DFT results

r²SCAN gives Cl-for-Al substitution at the CSL interface of RuAl(110) and WC-type TaN(0001) (Ta-terminated) (most stable solute position, Γ = 1/1.51 atoms/nm², 6:10 interface supercell, twisted by 24.7°, TaN lattice strained 1.6% and -0.5%) (remark: an idealized interface, with no sites tried inside the TaN) a nearest Ru neighbor distance of the Cl solute of 2.28 Å, a nearest Ta neighbor distance of the Cl solute of 2.55 Å, a nearest Al neighbor distance of the Cl solute of 2.77 Å, a net Bader charge of the Cl solute of -0.68 e and a chlorine solute atomic volume from Voronoi analysis of 13.4 Å3.
r²SCAN predicts that Cl solute at the (11-22)[1-100] symmetrical tilt grain boundary in hcp Ru (most energetically favourable site, 1 impurity atom per 0.95 nm²) has a nearest Ru neighbor distance of the Cl solute of 2.29 Å, a net Bader charge of the Cl solute of -0.50 e and a chlorine solute atomic volume from Voronoi analysis of 14.6 Å3.